Calculated properties

Within PBE, a (111)-oriented L12 TaCo$_{3}$ surface (4.2 Å film) is found to have a workfunction of 4.74 eV.